Relaxed structures from a DFT study of As on Ga's site near the interface of Al2O3 on As-terminated GaAs(001)

They can include metastable forms and reference structures, such as a clean host or a free molecule. Learned potentials proposed many of the starting structures, and made any amorphous part.

A periodic cell (Al56As57Ga47H4O78, charge -2), relaxed in r2SCAN:
242
Lattice="11.3358 0 0 0 11.3358 0 -0.0883 -0.3394 31.3893" pbc="T T T"
As 9.809 3.644 0.047
H 8.19 2.035 0.177
As 3.704 3.421 0.209
As 7.128 0.916 0.329
As 1.161 6.469 0.258
As 0.844 0.303 0.397
H 0.021 5.432 0.386
As 7.332 7.28 0.471
As 10.304 9.947 0.605
As 4.871 7.33 0.86
As 4.838 9.783 0.903
Ga 8.488 5.236 1.439
Ga 5.53 2.38 1.553
Ga 11.151 2.401 1.607
Ga 2.616 5.052 1.675
Ga 0.026 7.985 1.78
Ga 2.757 10.728 1.792
Ga 8.406 10.96 1.998
As 7.046 3.829 2.959
As 4.163 0.992 3.111
As 4.11 6.52 3.068
As 9.813 6.635 3.105
As 6.981 9.36 3.126
As 9.891 1.068 3.249
As 1.265 3.702 3.159
As 1.369 9.406 3.267
Ga 2.801 2.407 4.547
Ga 8.423 2.5 4.544
Ga 5.713 5.244 4.452
Ga 11.252 5.231 4.512
Ga 8.482 8.159 4.549
Ga 5.704 10.911 4.476
Ga 2.848 8.043 4.597
Ga 11.309 10.937 4.611
As 4.235 3.873 5.929
As 1.411 1.006 6.02
As 7.032 1.037 5.969
As 9.853 3.87 6.008
As 1.388 6.617 5.969
As 7.066 6.681 5.956
As 4.254 9.529 5.967
As 9.915 9.505 6.027
Ga 11.292 2.427 7.391
Ga 5.634 2.461 7.37
Ga 2.819 5.246 7.396
Ga 8.447 5.285 7.412
Ga 0.009 8.084 7.391
Ga 5.646 8.098 7.372
Ga 2.826 10.913 7.413
Ga 8.466 10.951 7.381
As 4.236 1.039 8.822
As 9.88 1.02 8.838
As 1.381 3.84 8.829
As 7.036 3.86 8.838
As 4.222 6.7 8.823
As 9.894 6.7 8.822
As 1.4 9.496 8.839
As 7.056 9.525 8.821
Ga 2.809 2.436 10.249
Ga 8.461 2.449 10.247
Ga 5.642 5.303 10.244
Ga 11.293 5.271 10.234
Ga 8.481 8.116 10.241
Ga 11.296 10.908 10.234
Ga 5.664 10.974 10.238
Ga 2.813 8.104 10.265
As 1.382 0.991 11.643
As 7.084 1.033 11.709
As 4.221 3.902 11.667
As 9.835 3.905 11.675
As 1.378 6.669 11.678
As 7.076 6.7 11.694
As 9.864 9.523 11.702
As 4.234 9.565 11.654
Ga 11.244 2.411 12.978
Ga 5.681 8.184 13.046
Ga 5.685 2.531 13.064
Ga 2.791 5.277 13.127
Ga 11.259 8.051 13.081
Ga 2.827 10.964 13.101
Ga 8.445 5.297 13.202
Ga 8.485 10.949 13.177
As 1.337 3.742 14.414
As 1.37 9.468 14.448
As 9.939 1.066 14.525
As 4.254 1.154 14.451
As 4.279 6.786 14.477
As 9.897 6.699 14.646
As 7.026 9.517 14.597
As 7.027 3.864 14.656
Ga 2.793 2.469 15.948
Ga 11.213 5.01 15.9
Ga 2.824 8.155 15.907
Ga 0.102 10.958 15.893
Ga 5.651 11.114 15.893
Ga 5.48 5.287 16.001
Ga 8.518 2.413 16.067
Ga 8.529 8.202 16.103
As 1.92 6.031 17.001
As 9.573 10.119 17.145
As 3.688 10.194 17.161
As 1.843 0.611 17.383
As 3.699 4.303 17.414
As 7.024 1.01 17.541
As 10.086 3.587 17.511
As 7.034 6.684 17.498
H 5.929 2.1 17.706
H 1.45 6.256 18.425
Al 8.664 5.207 18.621
Al 10.01 9.861 19.427
Al 4.223 10.314 19.513
O 9.709 6.117 19.712
Al 6.365 7.432 19.702
O 10.865 8.347 19.976
O 5.055 8.787 20.017
O 5.293 0.336 20.13
O 8.385 10.168 20.14
O 8.148 4.356 20.204
O 2.198 7.518 20.227
O 2.559 10.341 20.207
Al 7.243 0.155 20.325
O 2.713 2 20.335
O 5.072 6.308 20.369
Al 1.16 9.095 20.406
O 0.046 10.674 20.411
Al 1.455 0.591 20.459
O 5.445 3.296 20.505
O 8.209 1.636 20.606
O 0.235 1.984 20.641
Al 4.429 1.835 20.656
O 0.323 4.649 20.661
Al 3.911 7.607 20.688
O 2.811 4.697 20.8
Al 1.524 5.931 20.8
O 7.716 7.77 20.785
Al 7.203 3.102 20.904
Al 9.565 7.435 20.932
Al 1.512 3.293 20.985
Al 9.856 4.776 20.962
Al 4.562 4.786 21.166
Al 9.956 1.678 21.318
Al 7.844 9.244 21.88
O 9.655 3.282 22.103
O 9.703 6.08 22.197
O 9.579 8.917 22.163
O 1.036 9.07 22.181
O 7.196 10.936 22.162
O 1.739 0.638 22.329
O 4.415 1.677 22.427
O 3.732 7.78 22.417
Al 10.907 10.134 22.425
O 10.108 0.407 22.509
O 1.309 6.388 22.519
O 6.965 2.883 22.687
O 4.814 4.901 22.843
O 1.474 3.467 22.922
Al 2.054 7.93 23.035
O 4.171 10.27 22.977
Al 3.36 0.373 23.051
O 6.673 8.538 23.185
Al 4.927 8.809 23.282
Al 8.558 3.063 23.478
Al 1.352 1.83 23.637
Al 5.525 2.34 23.622
Al 1.297 5.094 23.74
Al 7.56 0.175 23.806
Al 9.516 5.958 23.93
O 11.223 10.367 24.208
O 8.639 1.541 24.275
O 8.48 4.527 24.39
O 6.075 0.842 24.519
O 2.756 1.129 24.531
O 8.738 7.419 24.483
Al 10.07 0.427 24.612
Al 4.602 5.105 24.575
O 2.726 5.648 24.621
O 8.686 10.404 24.624
O -0.04 1.834 24.653
O 11.079 5.409 24.666
O 2.058 8.524 24.675
O 4.935 3.335 24.896
Al 6.728 7.687 24.86
O 4.913 8.249 24.948
O 6.293 5.965 25.07
Al 9.11 8.876 25.417
Al 0.78 9.541 25.428
Al 3.48 9.019 25.84
Al 7.493 4.918 25.865
O 4.276 10.586 26.039
Al 5.66 0.309 26.203
Al 2.883 0.57 26.241
O 7.55 8.544 26.306
O 10.734 8.755 26.31
Al 2.735 6.03 26.419
O 1.922 10.378 26.397
O 10.312 0.518 26.507
Al -0.017 2.013 26.466
O 4.16 5.038 26.46
Al 10.808 5.173 26.523
O 8.968 5.669 26.618
Al 4.724 3.385 26.717
O 1.733 1.933 26.796
O 4.476 1.529 26.876
O 10.575 3.509 26.95
O 6.553 3.819 26.94
O 1.132 5.626 26.97
O 3.145 7.691 26.964
O 6.983 0.039 27.205
Al 7.68 8.482 28.055
Al 11.103 8.698 28.15
Al 10.34 0.321 28.285
O 3.693 3.19 28.412
Al 8.818 5.707 28.404
Al 1.791 2.435 28.545
O 7.426 6.794 28.532
O 11.212 1.809 28.633
O 10.543 5.56 28.629
O 9.396 8.648 28.64
O 0.209 10.359 28.64
Al 6.797 3.613 28.735
O 1.036 7.636 28.694
Al 2.975 7.738 28.764
Al 4.417 1.441 28.861
O 8.471 4.063 28.874
Al 1.05 5.773 28.928
Al 6.908 0.177 28.972
O 2.624 0.908 29.036
O 6.169 2.017 29.038
Al 10.543 3.564 29.024
O 2.92 5.916 29.027
O 1.047 3.929 29.121
O 5.076 -0.198 29.164
O 8.873 0.05 29.172
O 4.858 7.859 29.201
O 5.644 4.901 29.336
O 7.127 9.551 29.342
O 2.91 9.452 29.359
Al 1.735 10.765 29.566
Al 3.903 4.523 29.658
Al 6.069 6.606 29.735
Al 4.686 9.563 29.876
Al 8.807 9.805 30.027

A periodic cell (Al56As57Ga47H4O78, charge -1, net moment 1 μB), relaxed in r2SCAN:
242
Lattice="11.3358 0 0 0 11.3358 0 -0.0883 -0.3394 31.3893" pbc="T T T"
As 9.812 3.613 0.043
H 8.187 2.11 0.133
As 3.692 3.436 0.217
As 7.123 0.968 0.308
As 1.144 6.469 0.261
As 0.891 0.308 0.405
H 0.003 5.445 0.397
As 7.298 7.229 0.52
As 10.327 9.973 0.599
As 4.854 7.268 0.901
As 4.859 9.707 0.969
Ga 8.478 5.192 1.445
Ga 5.519 2.411 1.549
Ga 11.163 2.404 1.618
Ga 2.585 5.045 1.678
Ga 0.016 7.995 1.778
Ga 2.77 10.748 1.859
Ga 8.456 11.067 1.932
As 7.028 3.825 2.975
As 4.136 1.046 3.119
As 4.066 6.485 3.095
As 9.789 6.629 3.073
As 6.98 9.538 3.087
As 1.233 3.72 3.17
As 9.903 1.095 3.27
As 1.356 9.399 3.277
Ga 5.67 5.213 4.47
Ga 11.215 5.245 4.525
Ga 8.394 8.091 4.487
Ga 5.625 10.977 4.508
Ga 2.744 2.42 4.569
Ga 8.403 2.505 4.557
Ga 2.822 8.035 4.615
Ga 11.283 10.924 4.618
As 4.193 3.863 5.945
As 7.009 6.673 5.949
As 1.372 0.999 6.027
As 7.011 1.048 5.978
As 9.825 3.877 6.013
As 1.354 6.617 5.974
As 4.225 9.533 5.967
As 9.828 9.489 5.966
Ga 11.262 2.429 7.402
Ga 5.597 2.459 7.388
Ga 2.782 5.247 7.411
Ga 8.418 5.292 7.415
Ga 5.614 8.107 7.383
Ga 11.28 8.085 7.368
Ga 2.794 10.915 7.423
Ga 8.433 10.942 7.381
As 4.205 1.034 8.828
As 9.847 1.016 8.829
As 1.351 3.838 8.834
As 7.004 3.866 8.832
As 4.189 6.704 8.82
As 9.86 6.703 8.82
As 1.35 9.494 8.816
As 7.028 9.525 8.823
Ga 8.43 2.449 10.244
Ga 5.612 5.308 10.247
Ga 11.262 5.272 10.237
Ga 8.452 8.116 10.249
Ga 11.266 10.909 10.233
Ga 5.635 10.972 10.246
Ga 2.781 2.436 10.258
Ga 2.77 8.107 10.256
As 1.354 0.989 11.64
As 4.199 9.562 11.645
As 7.057 1.033 11.705
As 4.196 3.904 11.664
As 9.806 3.903 11.669
As 1.35 6.67 11.674
As 7.048 6.7 11.691
As 9.839 9.524 11.698
Ga 11.219 2.412 12.976
Ga 5.651 8.185 13.044
Ga 5.661 2.533 13.065
Ga 2.768 5.28 13.127
Ga 11.236 8.053 13.081
Ga 2.802 10.964 13.102
Ga 8.419 5.297 13.201
Ga 8.463 10.951 13.176
As 4.231 1.154 14.446
As 1.317 3.742 14.406
As 1.35 9.467 14.445
As 9.919 1.065 14.521
As 4.258 6.786 14.475
As 9.876 6.698 14.638
As 7.004 9.516 14.589
As 7.005 3.863 14.653
Ga 2.772 2.47 15.947
Ga 11.195 5.011 15.894
Ga 2.805 8.155 15.907
Ga 0.083 10.958 15.892
Ga 5.633 11.116 15.887
Ga 5.463 5.288 16.001
Ga 8.501 2.413 16.063
Ga 8.512 8.2 16.099
As 1.899 6.033 16.995
As 9.555 10.117 17.141
As 3.673 10.195 17.155
As 1.826 0.61 17.381
As 3.679 4.304 17.41
As 7.011 1.009 17.534
As 10.078 3.58 17.502
As 7.029 6.678 17.491
H 5.916 2.099 17.701
H 1.426 6.26 18.418
Al 8.666 5.205 18.615
Al 10.018 9.86 19.422
Al 4.23 10.311 19.505
O 9.718 6.114 19.701
Al 6.375 7.431 19.697
O 10.877 8.347 19.969
O 5.065 8.786 20.01
O 5.302 0.331 20.128
O 8.394 10.167 20.14
O 8.157 4.354 20.2
O 2.21 7.517 20.222
O 2.569 10.34 20.203
Al 7.25 0.152 20.324
O 2.724 1.997 20.329
O 5.085 6.306 20.366
Al 1.171 9.093 20.403
O 0.053 10.672 20.412
Al 1.465 0.589 20.451
O 5.455 3.293 20.503
O 8.219 1.632 20.604
O 0.246 1.982 20.639
Al 4.439 1.832 20.651
O 0.335 4.648 20.654
Al 3.923 7.604 20.682
O 2.824 4.696 20.796
Al 1.537 5.93 20.794
O 7.728 7.768 20.779
Al 7.214 3.1 20.9
Al 9.577 7.433 20.922
Al 1.525 3.292 20.974
Al 9.868 4.773 20.952
Al 4.575 4.785 21.163
Al 9.967 1.674 21.313
Al 7.859 9.242 21.873
O 9.667 3.28 22.097
O 9.719 6.079 22.188
O 9.592 8.914 22.161
O 1.05 9.069 22.179
O 7.207 10.933 22.162
O 1.752 0.633 22.323
O 4.428 1.671 22.424
O 3.749 7.779 22.413
Al 10.92 10.133 22.418
O 10.12 0.407 22.513
O 1.327 6.388 22.515
O 6.978 2.882 22.686
O 4.827 4.898 22.841
O 1.493 3.466 22.916
Al 3.372 0.367 23.045
Al 2.072 7.931 23.03
O 4.182 10.263 23.004
O 6.693 8.533 23.185
Al 4.947 8.802 23.279
Al 8.573 3.061 23.471
Al 1.368 1.829 23.624
Al 5.538 2.338 23.616
Al 1.32 5.092 23.728
Al 7.577 0.175 23.802
Al 9.536 5.957 23.917
O 11.238 10.363 24.206
O 8.654 1.542 24.277
O 8.505 4.525 24.389
O 6.091 0.841 24.518
O 2.768 1.125 24.528
O 8.759 7.412 24.487
Al 10.087 0.427 24.6
O -0.021 1.836 24.645
Al 4.62 5.104 24.57
O 2.743 5.647 24.621
O 8.701 10.405 24.63
O 11.101 5.406 24.66
O 2.079 8.516 24.679
O 4.949 3.332 24.894
Al 6.751 7.681 24.856
O 4.934 8.24 24.948
O 6.313 5.96 25.071
Al 9.131 8.875 25.414
Al 0.8 9.54 25.422
Al 3.505 9.009 25.833
Al 7.516 4.915 25.858
O 4.289 10.58 26.048
Al 5.678 0.3 26.192
Al 2.897 0.562 26.232
O 7.573 8.533 26.314
O 10.756 8.755 26.312
Al 0.01 2.015 26.448
Al 2.753 6.038 26.411
O 1.933 10.375 26.406
O 10.338 0.525 26.509
O 4.173 5.037 26.466
Al 10.833 5.171 26.502
O 8.994 5.659 26.623
Al 4.742 3.383 26.709
O 1.754 1.928 26.8
O 4.498 1.523 26.876
O 6.572 3.821 26.938
O 10.613 3.51 26.959
O 1.148 5.642 26.975
O 3.177 7.695 26.98
O 6.992 0.022 27.206
Al 7.707 8.479 28.059
Al 11.134 8.704 28.143
Al 10.372 0.328 28.282
O 3.717 3.182 28.416
Al 8.846 5.694 28.405
Al 1.812 2.428 28.547
O 7.469 6.794 28.566
O 9.425 8.661 28.641
O 11.241 1.81 28.655
Al 6.817 3.609 28.724
O 10.566 5.553 28.655
O 1.065 7.647 28.705
O 0.238 10.362 28.656
Al 4.442 1.43 28.839
Al 3.006 7.741 28.78
O 8.49 4.053 28.879
Al 1.071 5.777 28.923
Al 6.934 0.189 28.964
O 2.654 0.901 29.039
O 6.19 2.013 29.031
Al 10.577 3.565 29.009
O 1.079 3.931 29.125
O 2.94 5.923 29.051
O 5.107 -0.201 29.191
O 8.896 0.061 29.166
O 4.897 7.849 29.236
O 5.665 4.894 29.347
O 2.965 9.441 29.433
O 7.151 9.546 29.362
Al 1.774 10.758 29.568
Al 3.918 4.518 29.651
Al 6.104 6.591 29.746
Al 4.769 9.553 29.897
Al 8.848 9.816 30.006

A periodic cell (Al56As57Ga47H4O78), relaxed in r2SCAN:
242
Lattice="11.3358 0 0 0 11.3358 0 -0.0883 -0.3394 31.3893" pbc="T T T"
As 9.674 3.407 0.015
As 3.629 3.565 0.291
As 1.132 6.57 0.272
As 0.906 0.383 0.353
H 0.075 5.5 0.503
As 10.351 10.011 0.49
As 4.868 10.136 0.746
As 6.574 0.597 0.933
Ga 8.753 5.328 1.238
Ga 11.193 2.494 1.604
Ga 2.691 5.314 1.691
Ga 5.378 2.727 1.753
Ga 0.029 8.107 1.8
As 5.889 8.121 1.824
Ga 2.725 11.023 1.916
Ga 8.605 10.928 2.016
As 7.093 4.071 2.918
As 9.838 6.697 3.092
As 1.31 3.873 3.157
As 4.161 6.822 3.153
As 4.113 1.193 3.264
As 9.915 1.166 3.284
As 1.401 9.511 3.28
As 7.104 9.538 3.42
Ga 8.384 2.628 4.523
Ga 5.664 5.351 4.488
Ga 11.248 5.309 4.555
Ga 11.304 11.002 4.648
Ga 2.695 2.562 4.682
Ga 8.521 8.015 4.695
Ga 2.791 8.142 4.707
Ga 5.553 11.071 4.659
As 7.039 1.147 5.987
As 9.831 3.94 6.018
As 4.211 3.981 5.979
As 1.346 6.696 6.026
As 9.886 9.559 6.032
As 1.355 1.079 6.083
As 7.009 6.696 6.059
As 4.201 9.598 6.069
Ga 5.605 2.544 7.415
Ga 11.246 2.504 7.448
Ga 11.301 8.145 7.449
Ga 8.452 11.019 7.416
Ga 2.792 5.338 7.46
Ga 8.441 5.315 7.485
Ga 5.63 8.177 7.464
Ga 2.784 11.012 7.5
As 4.221 1.12 8.859
As 9.854 1.08 8.869
As 1.358 3.908 8.856
As 7.016 3.908 8.881
As 4.199 6.772 8.872
As 9.869 6.755 8.863
As 1.365 9.559 8.871
As 7.05 9.604 8.856
Ga 2.787 2.51 10.291
Ga 8.436 2.495 10.298
Ga 11.276 5.328 10.278
Ga 5.624 5.363 10.287
Ga 2.783 8.171 10.313
Ga 8.462 8.174 10.284
Ga 5.646 11.043 10.28
Ga 11.272 10.969 10.278
As 1.369 1.048 11.659
As 7.066 1.081 11.743
As 4.209 3.959 11.69
As 9.819 3.956 11.696
As 1.364 6.72 11.704
As 7.06 6.755 11.713
As 4.218 9.627 11.673
As 9.849 9.575 11.723
Ga 11.232 2.461 13
Ga 5.668 2.583 13.095
Ga 11.243 8.1 13.105
Ga 5.663 8.236 13.068
Ga 2.813 11.023 13.128
Ga 2.786 5.33 13.157
Ga 8.428 5.346 13.227
Ga 8.473 10.99 13.209
As 1.338 3.783 14.417
As 1.365 9.509 14.446
As 9.935 1.103 14.53
As 4.24 1.205 14.469
As 4.277 6.83 14.49
As 7.018 9.554 14.61
As 7.018 3.907 14.668
As 9.885 6.743 14.652
Ga 11.21 5.051 15.891
Ga 2.817 8.199 15.91
Ga 0.099 10.989 15.896
Ga 5.645 11.154 15.896
Ga 2.777 2.512 15.977
Ga 5.477 5.329 16.02
Ga 8.519 2.449 16.07
Ga 8.523 8.235 16.123
As 1.897 6.09 16.988
As 3.692 10.218 17.148
As 9.572 10.154 17.143
As 1.838 0.63 17.384
As 3.677 4.365 17.423
As 7.026 1.047 17.53
As 10.123 3.595 17.485
As 7.055 6.683 17.503
H 5.93 2.135 17.696
H 1.413 6.335 18.399
Al 8.711 5.208 18.604
Al 10.037 9.845 19.416
Al 4.242 10.265 19.503
O 9.756 6.106 19.701
Al 6.4 7.394 19.721
O 10.9 8.332 19.948
O 5.065 8.728 20
O 5.312 0.294 20.09
O 8.403 10.142 20.109
O 8.197 4.34 20.163
O 2.231 7.476 20.228
O 2.572 10.307 20.169
Al 7.269 0.138 20.297
O 2.729 1.982 20.271
Al 1.478 0.569 20.429
O 5.488 3.251 20.433
O 5.135 6.255 20.448
Al 1.191 9.065 20.39
O 0.066 10.652 20.415
O 8.258 1.611 20.57
Al 4.447 1.8 20.583
O 0.259 1.964 20.624
O 0.365 4.624 20.636
Al 3.941 7.547 20.692
Al 7.254 3.079 20.841
O 2.856 4.675 20.826
Al 1.558 5.9 20.813
O 7.761 7.746 20.774
Al 9.898 4.759 20.948
Al 9.605 7.418 20.926
Al 1.541 3.261 20.964
Al 4.606 4.701 21.154
Al 9.983 1.675 21.309
Al 7.877 9.242 21.846
O 9.691 3.279 22.097
O 9.613 8.91 22.138
O 7.209 10.927 22.11
O 9.754 6.057 22.189
O 1.068 9.042 22.165
O 1.781 0.616 22.294
O 4.405 1.709 22.353
O 3.765 7.718 22.423
Al 10.945 10.125 22.385
O 10.152 0.405 22.499
O 1.338 6.356 22.529
O 7.022 2.922 22.617
O 1.49 3.436 22.909
O 4.876 4.537 22.866
O 4.167 10.249 22.915
Al 3.419 0.39 23.027
Al 2.08 7.906 23.022
O 6.682 8.514 23.124
Al 4.943 8.806 23.245
Al 5.455 2.615 23.458
Al 8.572 3.09 23.47
Al 1.355 1.79 23.593
Al 7.526 0.236 23.739
Al 1.325 5.053 23.74
Al 9.568 5.922 23.926
O 8.648 1.553 24.24
O 11.231 10.333 24.183
O 6.021 0.932 24.361
O 8.518 4.524 24.441
O 8.767 7.386 24.433
Al 10.054 0.403 24.529
O 2.755 1.113 24.509
O 8.682 10.42 24.514
O -0.025 1.779 24.631
Al 4.643 5.06 24.61
O 2.795 5.601 24.596
O 11.123 5.366 24.681
O 2.085 8.487 24.673
Al 6.758 7.656 24.769
O 4.931 8.218 24.906
O 4.936 3.308 24.959
O 6.315 5.932 25.031
Al 9.14 8.892 25.289
Al 0.803 9.522 25.398
Al 3.514 8.971 25.806
O 4.268 10.568 25.949
Al 5.625 0.348 25.989
Al 7.551 4.973 25.951
O 7.55 8.603 26.14
Al 2.871 0.529 26.197
O 10.752 8.727 26.249
Al -0.028 1.942 26.416
Al 2.764 6.01 26.384
O 1.923 10.338 26.42
O 10.29 0.468 26.511
O 4.189 5.036 26.509
Al 10.806 5.128 26.557
Al 4.767 3.377 26.738
O 9.043 5.681 26.704
O 4.476 1.489 26.84
O 1.705 1.834 26.836
O 6.999 0.042 26.926
O 10.622 3.438 26.967
O 6.581 3.815 26.967
O 1.177 5.567 26.958
O 3.199 7.662 26.98
Al 7.645 8.358 27.838
O 7.215 6.685 28.123
Al 11.106 8.625 28.068
Al 10.297 0.23 28.288
O 3.835 3.13 28.435
O 9.355 8.531 28.48
Al 6.964 0.109 28.64
Al 1.676 2.288 28.584
O 10.611 5.461 28.628
Al 8.84 5.782 28.625
Al 4.476 1.385 28.739
O 11.168 1.71 28.713
Al 6.879 3.543 28.724
O 1.05 7.586 28.672
O 0.195 10.274 28.661
O 8.548 4.005 28.842
Al 2.97 7.672 28.777
Al 1.077 5.677 28.867
O 5.164 -0.245 29.042
O 6.292 1.899 28.992
Al 10.505 3.526 28.977
O 8.777 -0.148 29.136
O 2.677 0.861 29.072
O 1.071 3.834 29.148
O 2.921 5.855 29.081
O 7.007 9.422 29.143
O 5.71 4.811 29.431
O 4.827 7.706 29.359
O 3.003 9.4 29.372
Al 1.78 10.688 29.508
Al 3.947 4.469 29.625
Al 6.176 6.533 29.584
Al 4.868 9.478 29.694
Al 8.722 9.477 29.941
H 6.851 0.349 30.861
As 8.175 6.806 30.95

A periodic cell (Al56As57Ga47H4O78), relaxed in r2SCAN:
242
Lattice="11.3358 0 0 0 11.3358 0 -0.0883 -0.3394 31.3893" pbc="T T T"
As 9.658 3.419 0.022
As 3.658 3.512 0.256
As 1.102 6.53 0.261
As 7.537 7.279 0.339
As 0.858 0.398 0.378
H 0.022 5.487 0.494
As 10.326 10.013 0.537
As 4.938 10.082 0.819
As 6.528 0.603 0.864
Ga 8.638 5.216 1.375
Ga 11.166 2.467 1.618
Ga 2.66 5.215 1.654
Ga 5.4 2.665 1.769
Ga 0.057 8.067 1.835
Ga 2.838 11.007 1.773
Ga 8.541 10.968 1.985
As 6.51 7.34 2.531
As 7.082 3.953 3.021
As 4.16 6.654 3.102
As 9.846 6.678 3.132
As 1.3 3.821 3.165
As 1.479 9.52 3.21
As 9.916 1.121 3.292
As 4.099 1.17 3.27
As 7.127 9.548 3.412
Ga 8.406 2.537 4.584
Ga 5.616 5.245 4.561
Ga 11.263 5.278 4.568
Ga 2.834 8.099 4.63
Ga 0.016 10.954 4.614
Ga 5.539 11.032 4.641
Ga 2.701 2.52 4.694
Ga 8.56 8.07 4.746
As 7.044 1.064 6.015
As 9.846 3.902 6.035
As 1.397 6.66 6.006
As 7.024 6.667 6.049
As 1.362 1.035 6.086
As 4.204 3.886 6.056
As 4.211 9.541 6.054
As 9.968 9.547 6.075
Ga 8.483 10.97 7.438
Ga 5.623 2.464 7.455
Ga 11.259 2.462 7.458
Ga 2.804 5.298 7.481
Ga 8.446 5.287 7.484
Ga 0.022 8.1 7.459
Ga 5.648 8.129 7.46
Ga 2.795 10.956 7.489
As 4.227 1.049 8.881
As 9.869 1.046 8.891
As 1.367 3.867 8.872
As 7.033 3.867 8.889
As 4.215 6.735 8.885
As 9.893 6.716 8.861
As 1.394 9.519 8.895
As 7.066 9.554 8.865
Ga 2.8 2.463 10.297
Ga 8.451 2.462 10.311
Ga 5.638 5.32 10.292
Ga 11.284 5.288 10.287
Ga 2.806 8.13 10.331
Ga 8.481 8.129 10.287
Ga 11.288 10.928 10.288
Ga 5.663 10.988 10.294
As 1.381 1.009 11.675
As 4.22 3.918 11.697
As 9.831 3.921 11.713
As 1.374 6.682 11.714
As 7.077 6.712 11.723
As 9.86 9.536 11.733
As 4.236 9.582 11.696
As 7.077 1.044 11.752
Ga 11.245 2.426 13.01
Ga 5.678 2.546 13.102
Ga 11.254 8.063 13.113
Ga 5.679 8.191 13.079
Ga 2.827 10.983 13.139
Ga 2.793 5.289 13.161
Ga 8.44 5.309 13.24
Ga 8.484 10.957 13.212
As 1.348 3.749 14.433
As 9.944 1.073 14.541
As 4.251 1.17 14.48
As 4.281 6.791 14.499
As 1.373 9.473 14.459
As 7.028 9.521 14.615
As 7.026 3.872 14.682
As 9.896 6.709 14.666
Ga 11.22 5.018 15.906
Ga 2.824 8.161 15.921
Ga 0.105 10.958 15.901
Ga 5.653 11.116 15.903
Ga 2.79 2.478 15.986
Ga 5.48 5.293 16.025
Ga 8.527 2.417 16.081
Ga 8.53 8.208 16.122
As 1.912 6.047 17.012
As 9.572 10.13 17.142
As 3.696 10.185 17.156
As 1.844 0.599 17.393
As 3.693 4.323 17.437
As 7.033 1.009 17.541
As 10.114 3.579 17.505
As 7.04 6.681 17.503
H 5.936 2.096 17.712
H 1.429 6.277 18.43
Al 8.697 5.213 18.588
Al 10.041 9.847 19.412
Al 4.246 10.267 19.503
O 9.738 6.122 19.684
Al 6.401 7.4 19.723
O 10.908 8.336 19.959
O 5.076 8.74 20.021
O 5.311 0.297 20.092
O 8.415 10.144 20.122
O 8.184 4.351 20.155
O 2.244 7.505 20.23
O 2.58 10.322 20.177
Al 7.271 0.135 20.283
O 2.728 1.999 20.258
Al 1.48 0.581 20.401
O 5.479 3.257 20.419
O 5.133 6.264 20.45
Al 1.198 9.083 20.392
O 0.065 10.662 20.408
O 8.253 1.614 20.558
Al 4.443 1.804 20.57
O 0.26 1.974 20.601
O 0.356 4.643 20.616
Al 3.949 7.56 20.707
Al 7.243 3.08 20.815
O 2.845 4.696 20.799
Al 1.549 5.924 20.775
O 7.752 7.755 20.79
Al 1.536 3.28 20.931
Al 9.889 4.769 20.92
Al 9.599 7.43 20.914
Al 4.594 4.707 21.131
Al 9.984 1.674 21.279
Al 7.879 9.248 21.861
O 9.697 3.282 22.065
O 9.614 8.913 22.149
O 7.209 10.931 22.117
O 9.741 6.067 22.169
O 1.072 9.066 22.168
O 1.775 0.63 22.274
O 4.403 1.708 22.342
O 3.773 7.723 22.443
Al 10.941 10.138 22.381
O 10.142 0.416 22.491
O 1.328 6.381 22.499
O 7.011 2.923 22.594
O 4.847 4.545 22.849
O 1.488 3.459 22.878
O 4.155 10.252 22.938
Al 3.407 0.396 23.011
Al 2.078 7.921 23.017
O 6.69 8.533 23.168
Al 4.947 8.818 23.266
Al 5.45 2.612 23.446
Al 8.573 3.076 23.418
Al 1.353 1.813 23.561
Al 7.519 0.234 23.75
Al 1.311 5.073 23.694
Al 9.537 5.951 23.893
O 8.641 1.561 24.23
O 11.223 10.36 24.181
O 6.021 0.952 24.368
O 8.498 4.524 24.371
Al 10.057 0.429 24.528
O 2.748 1.141 24.487
O 8.751 7.404 24.46
O -0.03 1.832 24.595
Al 4.601 5.071 24.582
O 11.1 5.39 24.645
O 2.759 5.624 24.581
O 8.664 10.425 24.563
O 2.07 8.497 24.672
Al 6.745 7.676 24.823
O 4.949 3.333 24.945
O 4.934 8.251 24.939
O 6.286 5.944 25.02
Al 9.117 8.899 25.347
Al 0.79 9.54 25.39
Al 7.5 4.904 25.838
Al 3.496 9.017 25.809
O 4.257 10.611 25.939
Al 5.621 0.378 26.003
Al 2.864 0.563 26.177
O 7.575 8.52 26.28
O 10.738 8.764 26.277
Al -0.005 2.016 26.377
Al 2.733 6.052 26.373
O 1.916 10.367 26.395
O 10.319 0.54 26.481
O 4.147 5.053 26.482
Al 10.819 5.147 26.48
O 8.979 5.645 26.62
Al 4.727 3.398 26.722
O 4.465 1.529 26.837
O 1.724 1.906 26.795
O 6.993 0.067 26.94
O 10.614 3.491 26.954
O 6.553 3.849 26.962
O 1.136 5.636 26.958
O 3.174 7.699 26.969
Al 7.72 8.426 28.011
Al 11.13 8.704 28.093
Al 10.347 0.348 28.247
O 3.744 3.167 28.416
Al 8.832 5.67 28.401
Al 1.757 2.394 28.542
O 7.438 6.771 28.567
O 9.427 8.623 28.608
O 0.193 10.364 28.648
Al 6.939 0.136 28.66
Al 4.446 1.399 28.748
O 11.231 1.796 28.694
Al 6.806 3.589 28.737
O 10.552 5.525 28.668
O 1.044 7.636 28.677
Al 2.964 7.735 28.764
O 8.474 4.04 28.889
Al 1.05 5.761 28.898
O 5.136 -0.241 28.993
O 6.224 1.948 28.988
O 8.829 0.069 29.094
O 2.66 0.906 29.052
Al 10.564 3.547 29.055
O 1.079 3.919 29.134
O 2.915 5.921 29.078
O 7.163 9.576 29.242
O 4.83 7.837 29.313
O 5.651 4.887 29.39
O 2.909 9.45 29.39
Al 3.896 4.503 29.63
Al 1.734 10.778 29.557
Al 6.066 6.601 29.757
Al 4.693 9.597 29.826
Al 8.854 9.794 29.923
H 6.866 0.514 30.818
